According to PBEsol, Al6VCrMn8 [I4/mmm] (remark: doubtful) has a softest optical mode frequency at q = 0 (negative if unstable) of 108.6 cm-1. At the PBEsol level, AlO6ScY2 [No. 12] shows a softest optical mode frequency at q = 0 (negative if unstable) of 34.49 cm-1, a mean high-frequency relative permittivity of 4.548 and a static refractive index n(0) averaged over directions of 2.132.